{"formula": "Ag2CuNiIn4", "sg": "P-6m2", "case": "2 + 2 superlattice", "xc": "HSE06", "atomic volume [Å³ per atom]": 19.0}
{"formula": "Cu2AlGaS4", "sg": "I-4", "case": "(1+1) SL", "xc": "HSE06", "optical absorption threshold at 10 per micron [eV]": 3.728, "reflectance (589 nm) [%]": 18.11, "refractive index at 589 nm": 2.482, "589 nm extinction coefficient": 0.000, "refractive index at 193 nm": 2.555, "193 nm extinction coefficient": 1.041}
{"formula": "NaLiTa2O6", "sg": "R3", "case": "(2+2) SL", "xc": "HSE06", "atomic volume [Å³ per atom]": 11.3}
{"formula": "TaNb3Ni4", "sg": "I4mm", "xc": "HSE06", "atomic volume [Å³ per atom]": 14.3}